Computed values

* pyrochlore Sn2Bi2O7: r2SCAN with spin-orbit coupling share of Rashba's pattern in the conduction edge's spins in r2SCAN 0.00 %, valley splitting of the valence edge in r2SCAN 0.000 meV
* Zn4CdTe4Se (Imm2): r2SCAN with spin-orbit coupling share of Rashba's pattern in the conduction edge's spins in r2SCAN 0.00 %, valley splitting of the valence edge in r2SCAN 0.000 meV